Simulation summary

compound & symmetry & functional & energy to give off solid Se by the RPA [eV per Se atom] \\
\hline
Cu$_{2}$InAlSe$_{3}$S & P1 & the RPA on a reaction (on r²SCAN's orbitals) & 0.89 \\